According to N12, tetragonal BaNaTeF (space group P4/nmm) (remark: doubtful) has an orientationally averaged effective hole mass (harmonic average) of 0.719 m0.

At the r2SCAN level, tetragonal intermetallic BaPt<sub>2</sub>Zn<sub>2</sub> (space group I4/mmm) (under 1 GPa pressure) shows a density of states within about 0.2 eV of the Fermi energy of 0.339 states/eV per atom.